r²SCAN predicts that LaZn5 (P6/mmm) has a volumetric mass density of 7.22 g cm⁻³, an energy relative to competing phases of 0 meV atom⁻¹ and a total DOS at the Fermi energy of 0.35 per eV per atom.
GGA-PBE gives orthorhombic Cr3C2 a volumetric mass density of 6.83 g cm⁻³, an energy relative to competing phases of -20 meV atom⁻¹, a cohesive energy E_c of 5.73 eV atom⁻¹ and a total DOS at the Fermi energy of 0.77 per eV per atom. Experimentally, it has a density of 6.68 g/cm³ (orthorhombic, X-ray density) and a cohesive energy of 5.67 eV per atom (orthorhombic, atomization energy from thermochemical data at 298 K).
r2SCAN+U gives Co3O4 (Fdd2) a volumetric mass density of 4.76 g cm⁻³. Experimentally, Co3O4 (phase not stated) has a density of 6.11 g/cm³ (cubic crystals).
GGA-PBE gives SrMnH8 (P4_2/nmc) a volumetric mass density of 2.87 g cm⁻³, an energy relative to competing phases of 60 meV atom⁻¹ and a cohesive energy E_c of 2.50 eV atom⁻¹.